crystal & space group & system & method & remark & result \\
\hline
tetragonal PtZrGe₂ & P4/nmm & - & MACE-MPA-0 (machine-learned potential) & - & softest optical mode frequency at q = 0 (negative if unstable) 54.94 cm^-1 \\
hexagonal Pd₂Te & P6₃/mmc & - & MACE-MPA-0 (machine-learned potential) & - & softest optical mode frequency at q = 0 (negative if unstable) 73.02 cm^-1 \\
Hf2Ge2SeS & P4mm & - & N12 & - & softest optical mode frequency at q = 0 (negative if unstable) 92.93 cm^-1 \\
orthorhombic AgPdSrBa & Amm2 & under biaxial strain of -2% in the (001) plane & hybrid DFT (HSE06) & - & softest optical mode frequency at q = 0 (negative if unstable) 61.34 cm^-1 \\
trigonal Sn₃Zr₂S₁₀ & P3̄m1 & - & HSE06+D3(BJ) & - & softest optical mode frequency at q = 0 (negative if unstable) 19.55 cm^-1 \\
tetragonal Al₃MgBa & I4̄m2 & - & HISS & - & softest optical mode frequency at q = 0 (negative if unstable) 112.8 cm^-1 \\
PbYAgS2Se & Cmcm & on the lattice of BaYAgS2Se & hybrid DFT (HSE06) & - & softest optical mode frequency at q = 0 (negative if unstable) -62.67 cm^-1 \\
MgSbSe2I & C2/m & -0.8% uniaxial strain along [100] & DFT (r2SCAN) & - & softest optical mode frequency at q = 0 (negative if unstable) 37.25 cm^-1; average high-frequency dielectric constant 7.814; direction-averaged n(0) 2.795 \\
monoclinic Cd₂Ca₃Sb₄ & C2/m & - & DFT-PBEsol & - & softest optical mode frequency at q = 0 (negative if unstable) 44.32 cm^-1 \\
triclinic C₂F₆O₃ & P1̄ & pressurized to 3 GPa & r2SCAN+D3(BJ) & - & softest optical mode frequency at q = 0 (negative if unstable) 51.36 cm^-1 \\
trigonal ordered AlP₀.₅As₀.₅ & P3m1 & pressurized to 2 GPa & DFT (r2SCAN) & - & softest optical mode frequency at q = 0 (negative if unstable) 91.40 cm^-1; orientation-averaged phonon thermal conductivity at room temperature 62.53 W/(m K); lattice thermal conductivity κ⊥ (normal to c) at room temperature 69.40 W/(m K); lattice thermal conductivity parallel to c (300 K) 48.80 W/(m K); isotropic average of the lattice thermal conductivity tensor at room temperature in the absence of isotopic disorder 62.53 W/(m K) \\
trigonal Ga₂Cu₂ScY & P3̄m1 & - & PET-OMAD-S (machine-learned potential) & - & softest optical mode frequency at q = 0 (negative if unstable) 63.45 cm^-1 \\
orthorhombic ZnCoLu & Imma & in the unit cell of ScCoZn & PET-OMat-S (machine-learned potential) & - & softest optical mode frequency at q = 0 (negative if unstable) 61.36 cm^-1 \\
rhombohedral RuLaBa₂O₆ & R3̄ & - & DFT (r2SCAN) & not the ground state; doubtful: two programs disagree under PBEsol & softest optical mode frequency at q = 0 (negative if unstable) 37.40 cm^-1 \\
rutile tin(IV) oxide & - & - & DFT (r2SCAN) & - & softest optical mode frequency at q = 0 (negative if unstable) 119.2 cm^-1 \\
hexagonal ScCsO₂ & P6₃/mmc & - & MACE-MPA-0 (machine-learned potential) & - & softest optical mode frequency at q = 0 (negative if unstable) 45.00 cm^-1 \\